Simulation summary

With PBEsol, we obtain for Ga₃Hf₁₂SiC₈ (#189) (two solute atoms far from each other) an average DOS within approximately ±0.4 eV of the Fermi level of 0.240 states/eV per atom and an energy change ΔE on forming the pair from isolated defects of -0.296 eV.
With OFR2, we obtain for Rh₆IrSc (#225) an average DOS within approximately ±0.4 eV of the Fermi level of 0.914 states/eV per atom.
Calculations on a neutral Au-on-Ni antisite in HfNi4Au (F-43m) (24-atom cell) with HSE06 yield an average DOS within approximately ±0.4 eV of the Fermi level of 0.420 states/eV per atom.
With r²SCAN+SOC, we obtain for the neutral Sr vacancy (VSr) in Mg₅Sr (#123) (54 atoms/cell) an average DOS within approximately ±0.4 eV of the Fermi level of 0.483 states/eV per atom.
Calculations on substitutional Pb on the In site (PbIn) in SnInMg₆ (#123) (1 out of 8) with HSE03 (remark: doubtful) yield an average DOS within approximately ±0.4 eV of the Fermi level of 0.404 states/eV per atom.
Calculations on Mn₂CrC (#63) with mTASK yield an average DOS within approximately ±0.4 eV of the Fermi level of 0.878 states/eV per atom.
Calculations on substitutional Si on the In site (SiIn) in L12 InAg₃ (1 out of 8) with LDA (remark: doubtful) yield an average DOS within approximately ±0.4 eV of the Fermi level of 0.331 states/eV per atom.
With optPBE-vdW, we obtain for LaHf2Pd9 (P4/mmm) an average DOS within approximately ±0.4 eV of the Fermi level of 0.128 states/eV per atom.
Calculations on the neutral Sn vacancy (VSn) in SnAuAg₂ (#123) (32 atoms/cell) with PBEsol yield an average DOS within approximately ±0.4 eV of the Fermi level of 0.306 states/eV per atom.
With r2SCAN, we obtain for neutral Cu on the Rh site (CuRh) in Al₈CuRh₂ (#12) (33 atoms/cell) an average DOS within approximately ±0.4 eV of the Fermi level of 0.255 states/eV per atom.
Calculations on substitutional B on the C site (BC) in InSc₃C (#166) (1 out of 7) with OFR2 yield an average DOS within approximately ±0.4 eV of the Fermi level of 0.465 states/eV per atom.
Calculations on neutral Rh on the W site (RhW) (site 1 of 2) in Rh₂IrW (#38) (32 atoms/cell) with HSE06 yield an average DOS within approximately ±0.4 eV of the Fermi level of 0.609 states/eV per atom.
With r²SCAN+SOC, we obtain for substitutional Au on the Ag site (AuAg) (site 1 of 3) in In₃Ag₅ (#65) (1 out of 20) an average DOS within approximately ±0.4 eV of the Fermi level of 0.304 states/eV per atom.
Calculations on Y2CuSe (R-3m) with MS1 yield an average DOS within approximately ±0.4 eV of the Fermi level of 0.699 states/eV per atom.
With r2SCAN, we obtain for neutral Ca on the Ga site (Ca_{Ga}) in Ga₄V₂Ca (#139) (28 atoms/cell) an average DOS within approximately ±0.4 eV of the Fermi level of 0.693 states/eV per atom.
Calculations on InCdSr₄Si₂ (#25) with r2SCAN yield an average DOS within approximately ±0.4 eV of the Fermi level of 0.543 states/eV per atom.
With rev-vdW-DF2, we obtain for TaTi2SiC4 (P3m1) an average DOS within approximately ±0.4 eV of the Fermi level of 0.247 states/eV per atom.
Calculations on Mo₂TiHfN₂ (#74) with LDA yield an average DOS within approximately ±0.4 eV of the Fermi level of 0.504 states/eV per atom.
Calculations on the neutral C vacancy (Vac_{C}) (site 1 of 2) in V₄C₃ (#65) (28 atoms/cell) with HSE06 yield an average DOS within approximately ±0.4 eV of the Fermi level of 0.448 states/eV per atom.
Calculations on In₂Cu₂Pd₂TiZr (#115) with HSE06 yield an average DOS within approximately ±0.4 eV of the Fermi level of 0.340 states/eV per atom.
Calculations on Zr2AlN (C2/m) with LDA yield an average DOS within approximately ±0.4 eV of the Fermi level of 0.383 states/eV per atom.
Calculations on substitutional Bi on the Si site (BiSi) in Ti₂WC₂Si (#194) (1 out of 8) with HSE06 yield an average DOS within approximately ±0.4 eV of the Fermi level of 0.350 states/eV per atom.
Calculations on substitutional Ta on the In site (TaIn) (7-fold site) in In₇Pd₃ (#229) (1 out of 28) with PBEsol yield an average DOS within approximately ±0.4 eV of the Fermi level of 0.300 states/eV per atom.
With HSE06, we obtain for Pd₆TaCa (#123) (remark: doubtful) an average DOS within approximately ±0.4 eV of the Fermi level of 0.161 states/eV per atom.
With r²SCAN+rVV10, we obtain for Ti9VSi6 (P312) an average DOS within approximately ±0.4 eV of the Fermi level of 0.621 states/eV per atom.
Calculations on substitutional Ge on the Ru site (GeRu) in RuB₂ (#59) (1 out of 8) with r2SCAN yield an average DOS within approximately ±0.4 eV of the Fermi level of 0.264 states/eV per atom.
With r2SCAN, we obtain for substitutional Pd on the Cu site (PdCu) (site 1 of 2) in Cu₃AsS₄ (#121) (1 out of 15) an average DOS within approximately ±0.4 eV of the Fermi level of 0.257 states/eV per atom.
Calculations on substitutional Ag on the Cu site (AgCu) in CuCo₄ (#187) (25% Ag-doped) with HISS (remark: doubtful: the cell isn't fully relaxed) yield an average DOS within approximately ±0.4 eV of the Fermi level of 0.298 states/eV per atom, a spin polarisation near the Fermi level of -25.53 %, a total magnetization of the cell of 30.4 Bohr magnetons and a maximum site-projected spin moment of 2.201 Bohr magnetons.
Calculations on simple cubic Po with PBEsol yield an average DOS within approximately ±0.4 eV of the Fermi level of 0.581 states/eV per atom, a G_VRH of 10.78 GPa, a VRH-averaged elastic modulus E of 30.28 GPa, a c11 of 108.7 GPa, a c12 of 24.55 GPa and a c44 of 2.14 GPa.
With r²SCAN+SOC, we obtain for Zn₃Cu₂Sc₃ (#189) an average DOS within approximately ±0.4 eV of the Fermi level of 0.739 states/eV per atom.
Calculations on substitutional Bi on the Se site (BiSe) (next to 2 Ta and 1 W) in WTaS₃Se (#1) (1 out of 4) with HISS yield an average DOS within approximately ±0.4 eV of the Fermi level of 0.254 states/eV per atom.
Calculations on substitutional As on the N site (AsN) (site 2 of 3) in Zr₆CN₅ (#12) (20% As-doped) with PBEsol yield an average DOS within approximately ±0.4 eV of the Fermi level of 0.300 states/eV per atom.